GaN (P63mc) with Ca on 6.25% of the Ga sites (2.7×10²¹ cm⁻³), periodic array of neutral dopants, at the undoped r2SCAN lattice, site symmetry 3m / DFT (r2SCAN) (remark: not checked against measurements) / average Ca nearest-neighbor distance: 2.183 Å / smallest first-neighbour distance around calcium: 2.174 Å / longest Ca nearest-neighbor bond length: 2.212 Å / distance of Ca from the ideal lattice position: 0.03 Å / net magnetisation per impurity atom: 1 μ_B / mean undoped-host bond length at the substitution site: 1.948 Å